Simulation summary

HISS run on tetragonal Co2PtNi (I4/mmm, #139), -1% biaxial strain in the (100) plane finished: volume = 13.4 Å³ per atom
AM05 run on Ti2FeAl3 (R-3m) finished: density of states within about 0.4 eV of the Fermi level = 1.072 states/eV per atom, spin polarisation near the Fermi level = -6.83 %, largest spin moment on one atom = 1.268 μB
HSE06 run on orthorhombic Ni2Al (Cmc21, #36), at 10 GPa finished: volume = 11.1 Å³ per atom
HSE06 run on CaCu5-type SrPt5, +1.2% biaxial strain in the (10-10) plane finished: density of states within about 0.2 eV of the Fermi level = 0.475 states/eV per atom, energy relative to the unstrained cell = 5.035 meV/atom, mean in-plane stress, positive in tension = 3.543 GPa